[Boltzmann equation in r2SCAN] ZnSb2 (space group #92), temperature: 300: lattice thermal conductivity (κxx + κyy + κzz)/3 at room temperature (r2SCAN, BTE) = 6.43 W m-1 K-1, lattice contribution to the thermal conductivity along the least conducting axis at room temperature, calculated by solving the BTE with the r²SCAN functional = 5.14 W m-1 K-1, r2SCAN Boltzmann-transport lattice thermal conductivity anisotropy (highest/lowest direction) at room temperature = 1.38, mean relative phonon linewidth at room temperature (BTE, r2SCAN) = 0.77 %, ratio of coherence conductivity κc to total lattice thermal conductivity κL at room temperature (BTE with the r2SCAN functional) = 1.50 %
[Boltzmann equation in r2SCAN] LaYO2Te (space group #107), temperature: 300, grain: 20: lattice thermal conductivity (κxx + κyy + κzz)/3 at room temperature (r2SCAN, BTE) = 5.22 W m-1 K-1, lattice contribution to the thermal conductivity along the least conducting axis at room temperature, calculated by solving the BTE with the r²SCAN functional = 2.45 W m-1 K-1, r2SCAN Boltzmann-transport lattice thermal conductivity anisotropy (highest/lowest direction) at room temperature = 2.69, mean relative phonon linewidth at room temperature (BTE, r2SCAN) = 1.89 %, ratio of coherence conductivity κc to total lattice thermal conductivity κL at room temperature (BTE with the r2SCAN functional) = 2.44 %, r²SCAN κl,avg at room temperature and grain size d = 20 nm = 3.1 W m-1 K-1
[Boltzmann equation in r2SCAN] BeSi4S9 (space group #136), temperature: 300: lattice thermal conductivity (κxx + κyy + κzz)/3 at room temperature (r2SCAN, BTE) = 4.76 W m-1 K-1, mean relative phonon linewidth at room temperature (BTE, r2SCAN) = 1.27 %, ratio of coherence conductivity κc to total lattice thermal conductivity κL at room temperature (BTE with the r2SCAN functional) = 11.31 %
[Boltzmann equation in r2SCAN+rVV10] Mo2SiS6 (space group #164), temperature: 300: lattice thermal conductivity (κxx + κyy + κzz)/3 at room temperature (r2SCAN, BTE) = 51.78 W m-1 K-1, r2SCAN+vdW average phonon linewidth-to-frequency ratio at room temperature = 0.4 %, ratio of coherence conductivity κc to total lattice thermal conductivity κL at room temperature (BTE with the r2SCAN functional) = 0.23 %